At the the try's gap plus its shift to 300 K, by r2SCAN's harmonic phonons, and in part a learned potential's expansion of a structure that it relaxed and DFT didn't level, zinc-blende beryllium telluride shows a band gap energy E<sub>g</sub> at room temperature (phonons calculated with r2SCAN) of 2.25 eV.